Within r2SCAN+rVV10, SnF₄ (Ccce, #68) is found to have an electron effective mass m* (in-plane) of 0.46 m_0, a density of states effective mass for electrons of 0.55 m_0, a 300 K effective density of conduction-band states NC of 1e+19 cm⁻³, a ΔE to next CB of 3.54 eV, a mh* of 5.6 m_0 and an effective hole mass in the layer plane of 3.9 m_0.

Within r2SCAN+rVV10, NaMg₂(SO₃)₂(OH)·H₂O (P1̄, #2) is found to have an electron effective mass m* (in-plane) of 3.5 m_0, a density of states effective mass for electrons of 5.4 m_0, a 300 K effective density of conduction-band states NC of 3.1e+20 cm⁻³, a ΔE to next CB of 0.11 eV, a mh* of 3.4 m_0 and an effective hole mass in the layer plane of 4.5 m_0.

Within r2SCAN+rVV10, C14H15O22S4Sc3 (P-1) is found to have an electron effective mass m* (in-plane) of 3.5 m_0, a density of states effective mass for electrons of 5.3 m_0, a 300 K effective density of conduction-band states NC of 3e+20 cm⁻³, a ΔE to next CB of 0.09 eV, a mh* of 4.7 m_0 and an effective hole mass in the layer plane of 24 m_0.

Cu₃NiBr₈ (C2/m, #12) was studied in r2SCAN+U+rVV10, where its electron effective mass m* (in-plane) equals 6.2 m_0, its density of states effective mass for electrons equals 10 m_0, its 300 K effective density of conduction-band states NC equals 8e+20 cm⁻³, its energy distance to the next-lowest conduction band with the same spin orientation equals 0.01 eV, its mh* equals 3.3 m_0 and its effective hole mass in the layer plane equals 3.6 m_0.

Within r2SCAN+rVV10, AsTeSe2 (P1) is found to have an electron effective mass m* (in-plane) of 1.1 m_0, a density of states effective mass for electrons of 1.2 m_0, a 300 K effective density of conduction-band states NC of 3.5e+19 cm⁻³, a ΔE to next CB of 0.13 eV, a mh* of 1.0 m_0 and an effective hole mass in the layer plane of 1.1 m_0.

InBrF (C2/m) was studied in r2SCAN+rVV10, where its electron effective mass m* (in-plane) equals 0.53 m_0, its density of states effective mass for electrons equals 0.86 m_0, its 300 K effective density of conduction-band states NC equals 2e+19 cm⁻³, its ΔE to next CB equals 1.67 eV, its mh* equals 1.3 m_0 and its effective hole mass in the layer plane equals 2.0 m_0.

TlF5 (Cm) was studied in r2SCAN+rVV10, where its electron effective mass m* (in-plane) equals 0.69 m_0, its density of states effective mass for electrons equals 2.2 m_0, its 300 K effective density of conduction-band states NC equals 8.1e+19 cm⁻³, its ΔE to next CB equals 1.30 eV, its mh* equals 12 m_0 and its effective hole mass in the layer plane equals 8.9 m_0.

Within r2SCAN+rVV10, C₉H₄FeN₂O₄ (P2₁/c, #14) is found to have an electron effective mass m* (in-plane) of 9.6 m_0, a density of states effective mass for electrons of 10 m_0, a 300 K effective density of conduction-band states NC of 8.1e+20 cm⁻³, an energy distance to the next-lowest conduction band with the same spin orientation of 0.00 eV, a hole density-of-states effective mass of 21 m_0 and an effective density of states in the valence band at room temperature of 2.4e+21 cm⁻³.

Within r2SCAN+rVV10, CuCrP2Se6 (C2) is found to have an electron effective mass m* (in-plane) of 1.4 m_0, a density of states effective mass for electrons of 1.6 m_0, a 300 K effective density of conduction-band states NC of 5.2e+19 cm⁻³, an energy distance to the next-lowest conduction band with the same spin orientation of 0.18 eV, an energy of the opposite-spin conduction band minimum above the CBM of 0.27 eV and a mh* of 1.2 m_0.

AgTeBr (P2₁/m, #11) was studied in r2SCAN+rVV10, where its electron effective mass m* (in-plane) equals 0.20 m_0, its density of states effective mass for electrons equals 0.53 m_0, its 300 K effective density of conduction-band states NC equals 9.7e+18 cm⁻³, its ΔE to next CB equals 0.92 eV, its mh* equals 0.80 m_0 and its effective hole mass in the layer plane equals 0.76 m_0.

LiPtCl₄ (C2/c, #15) was studied in r2SCAN+rVV10, where its electron effective mass m* (in-plane) equals 13 m_0, its density of states effective mass for electrons equals 11 m_0, its 300 K effective density of conduction-band states NC equals 8.8e+20 cm⁻³, its energy distance to the next-lowest conduction band with the same spin orientation equals 0.00 eV, its mh* equals 11 m_0 and its effective hole mass in the layer plane equals 7.9 m_0.

Within r2SCAN+rVV10, NaHgAlCl₆ (C2, #5) is found to have an electron effective mass m* (in-plane) of 0.54 m_0, a density of states effective mass for electrons of 0.79 m_0, a 300 K effective density of conduction-band states NC of 1.8e+19 cm⁻³, a ΔE to next CB of 2.54 eV, a mh* of 5.3 m_0 and an effective hole mass in the layer plane of 3.9 m_0.

Within r2SCAN+rVV10, Au₄Br₃Cl (Cmm2, #35) is found to have an electron effective mass m* (in-plane) of 0.74 m_0, a density of states effective mass for electrons of 0.81 m_0, a 300 K effective density of conduction-band states NC of 1.8e+19 cm⁻³, a ΔE to next CB of 0.76 eV, a mh* of 0.77 m_0 and an effective hole mass in the layer plane of 0.52 m_0.

Within r2SCAN+rVV10, ScSeAt (Pmmn) is found to have an electron effective mass m* (in-plane) of 1.4 m_0, a density of states effective mass for electrons of 3.6 m_0, a 300 K effective density of conduction-band states NC of 1.7e+20 cm⁻³, a ΔE to next CB of 0.00 eV, a mh* of 0.37 m_0 and an effective hole mass in the layer plane of 0.28 m_0.

Within r2SCAN+rVV10, Pb₂US₄I (C2/m, #12) is found to have an electron effective mass m* (in-plane) of 11 m_0, a density of states effective mass for electrons of 9.8 m_0, a 300 K effective density of conduction-band states NC of 7.7e+20 cm⁻³, an energy distance to the next-lowest conduction band with the same spin orientation of 0.07 eV, a mh* of 0.84 m_0 and an effective hole mass in the layer plane of 0.67 m_0.

Within r2SCAN+rVV10, NiHfSnS₃ (Cmcm, #63) is found to have an electron effective mass m* (in-plane) of 0.39 m_0, a density of states effective mass for electrons of 1.2 m_0, a 300 K effective density of conduction-band states NC of 3.2e+19 cm⁻³, a ΔE to next CB of 0.12 eV, a mh* of 0.63 m_0 and an effective hole mass in the layer plane of 0.69 m_0.

MnGa₂Cl₈ (Pc, #7) was studied in r2SCAN+U+rVV10, where its electron effective mass m* (in-plane) equals 1.1 m_0, its density of states effective mass for electrons equals 1.2 m_0, its 300 K effective density of conduction-band states NC equals 3.4e+19 cm⁻³, its energy distance to the next-lowest conduction band with the same spin orientation equals 0.00 eV, its energy of the opposite-spin conduction band minimum above the CBM equals 0.00 eV and its mh* equals 15 m_0.

CrTiBr6 (C2/c) was studied in r2SCAN+U+rVV10, where its electron effective mass m* (in-plane) equals 6.0 m_0, its density of states effective mass for electrons equals 4.9 m_0, its 300 K effective density of conduction-band states NC equals 2.7e+20 cm⁻³, its energy distance to the next-lowest conduction band with the same spin orientation equals 0.00 eV, its mh* equals 8.6 m_0 and its effective hole mass in the layer plane equals 6.5 m_0.

Within r2SCAN+rVV10, SrAl₂Br₈ (P2/c, #13) is found to have an electron effective mass m* (in-plane) of 0.36 m_0, a density of states effective mass for electrons of 0.45 m_0, a 300 K effective density of conduction-band states NC of 7.6e+18 cm⁻³, a ΔE to next CB of 0.62 eV, a mh* of 3.5 m_0 and an effective hole mass in the layer plane of 2.8 m_0.

CmTeI (Pmmn, #59) was studied in r2SCAN+rVV10, where its electron effective mass m* (in-plane) equals 2.0 m_0, its density of states effective mass for electrons equals 4.1 m_0, its 300 K effective density of conduction-band states NC equals 2e+20 cm⁻³, its energy distance to the next-lowest conduction band with the same spin orientation equals 0.00 eV, its mh* equals 0.79 m_0 and its effective hole mass in the layer plane equals 0.53 m_0.

Within r2SCAN+rVV10, C₁₂H₁₀Li₂N₄O₁₀ (P2₁/m, #11) is found to have an electron effective mass m* (in-plane) of 3.4 m_0, a density of states effective mass for electrons of 4.6 m_0, a 300 K effective density of conduction-band states NC of 2.5e+20 cm⁻³, a ΔE to next CB of 0.00 eV, a mh* of 7.4 m_0 and an effective hole mass in the layer plane of 8.0 m_0.

Within r2SCAN+rVV10, InRhCl₆ (C2, #5) is found to have an electron effective mass m* (in-plane) of 4.6 m_0, a density of states effective mass for electrons of 4.8 m_0, a 300 K effective density of conduction-band states NC of 2.6e+20 cm⁻³, a ΔE to next CB of 0.11 eV, a mh* of 2.6 m_0 and an effective hole mass in the layer plane of 2.8 m_0.

Experimentally, BiSbTe3 (R-3m) has a hole mass of 0.14 m_e (single crystal, cyclotron mass, p-type metallic sample, Shubnikov-de Haas oscillations). Within r2SCAN+rVV10, BiSbTe₃ (P2/m, #10) is found to have an electron effective mass m* (in-plane) of 0.14 m_0, a density of states effective mass for electrons of 0.23 m_0, a 300 K effective density of conduction-band states NC of 2.7e+18 cm⁻³, a ΔE to next CB of 0.15 eV, a mh* of 0.18 m_0 and an effective hole mass in the layer plane of 0.14 m_0.

RuBi4Br2 (C2/m) was studied in r2SCAN+rVV10, where its electron effective mass m* (in-plane) equals 0.84 m_0, its density of states effective mass for electrons equals 0.92 m_0, its 300 K effective density of conduction-band states NC equals 2.2e+19 cm⁻³, its ΔE to next CB equals 0.28 eV, its mh* equals 3.2 m_0 and its effective hole mass in the layer plane equals 2.1 m_0.